According to r2SCAN meta-GGA, LaGdO3 in P2/c, no. 13 (remark: doubtful) has a hole effective mass (harmonic mean over directions) of 2.148 m₀.
According to r2SCAN meta-GGA, Li2BaGeSTeSe2 in Cm, no. 8 has a hole effective mass (harmonic mean over directions) of 0.774 m₀.
At the rMS-RPBEl level, MoH3F3 in R3m, no. 160 (4 GPa) shows a hole effective mass (harmonic mean over directions) of 1.531 m₀.
According to DFT (PBEsol), SrMnSO6 in P312, no. 149 has a hole effective mass (harmonic mean over directions) of 2.496 m₀, a Hill-averaged shear modulus GH of 62.57 GPa, a VRH-averaged elastic modulus E of 161.6 GPa, an elastic stiffness coefficient c11 of 282.1 GPa, an elastic stiffness coefficient c12 of 118.5 GPa and an elastic stiffness coefficient c13 of 63.94 GPa.
At the DFT (PBEsol) level, K2Cu2STe in Amm2 (on the lattice of Rb2Cu2STe) shows a hole effective mass (harmonic mean over directions) of 0.534 m₀.
According to rev-vdW-DF2, LiGaSe2 in Ibam has a hole effective mass (harmonic mean over directions) of 0.568 m₀.
According to r²SCAN+rVV10, CoI3 in C2/m, no. 12 (remark: doubtful) has a hole effective mass (harmonic mean over directions) of 1.284 m₀.
At the r²SCAN-L level, InY2Al4N7 in R3m, no. 160 shows a hole effective mass (harmonic mean over directions) of 0.736 m₀.
According to LAK, Na2InGaSe4 in Amm2, no. 38 (remark: doubtful) has a hole effective mass (harmonic mean over directions) of 1.461 m₀.
At the DFT (PBEsol) level, orthorhombic BaSi2 ((100) plane strained biaxially by +3.6%) shows a hole effective mass (harmonic mean over directions) of 0.502 m₀, an E(ε) − E(0) of 14.62 meV per atom and a mean in-plane normal stress in the tension-positive convention of 2.232 GPa.
At the r2SCAN meta-GGA level, Ca6HfS8 in Fm-3m, no. 225 (ε_[111] = -1.5%, uniaxial) shows a hole effective mass (harmonic mean over directions) of 0.678 m₀, an E(ε) − E(0) of 1.429 meV per atom and a stress along the uniaxial loading direction (positive for tension) of -1.201 GPa.
At the DFT-LDA level, MgIn2Te4 in Ama2, no. 40 shows a hole effective mass (harmonic mean over directions) of 0.425 m₀.
At the GLLB-SC level, CdSiN2 in I-42d, no. 122 ((001) plane strained biaxially by -2.4%) shows a hole effective mass (harmonic mean over directions) of 1.089 m₀.
According to r²SCAN+D3(BJ), C12H14N4O2 in P2_1/c, no. 14 (1.5 GPa) (remark: doubtful) has a hole effective mass (harmonic mean over directions) of 6.166 m₀.
At the SCAN level, Li2Ta2SeTe3 in P3m1, no. 156 (4 GPa) (remark: doubtful: the cell isn't fully relaxed) shows a hole effective mass (harmonic mean over directions) of 0.750 m₀.
According to optPBE-vdW, BaLi4Se3 in Cmcm, no. 63 has a hole effective mass (harmonic mean over directions) of 0.710 m₀.
According to mBEEF, LaYSc2O6 in P4/mmm has a hole effective mass (harmonic mean over directions) of 0.748 m₀.
According to LDA (VWN), CdBi2S4 in R-3m, no. 166 has a hole effective mass (harmonic mean over directions) of 1.592 m₀.
At the r²SCAN+D3(BJ) level, C8H14O4 in P1 (at 1.5 GPa) (remark: doubtful) shows a hole effective mass (harmonic mean over directions) of 2.923 m₀.
At the PBEsol+D3(BJ) level, chalcopyrite CuAlS2 (+6.75% [100]/[001] shear strain) shows a hole effective mass (harmonic mean over directions) of 0.748 m₀. Experiment gives unstrained CuAlS2 (I-42d) a hole mass of 1.1 m_e (single crystal, heavy holes, topmost valence band V1, from exciton translation mass 1.0-1.3, exciton reflectivity analysis).
According to r²SCAN+D3(BJ), Cs4Rb4ZnHgBi4 in C2/m (at 1 GPa) (remark: doubtful) has a hole effective mass (harmonic mean over directions) of 1.101 m₀.
According to r2SCAN meta-GGA, LiAgIn2Se4 in I-4, no. 82 (under biaxial strain of +2% in the (100) plane, other dimensions fixed) has a hole effective mass (harmonic mean over directions) of 0.395 m₀, an E(ε) − E(0) of 5.756 meV per atom and a mean in-plane normal stress in the tension-positive convention of 1.619 GPa.
At the r2SCAN meta-GGA level, Ba2TeSe2 in I4/mmm shows a hole effective mass (harmonic mean over directions) of 0.659 m₀ and a median of the optical transition energies of 4.359 eV.
According to DFT (PBEsol), LuTaO4 in Cmc2_1, no. 36 (ε_[001] = +1%, uniaxial) has a hole effective mass (harmonic mean over directions) of 1.885 m₀, an E(ε) − E(0) of 0.738 meV per atom and a stress along the uniaxial loading direction (positive for tension) of 2.104 GPa.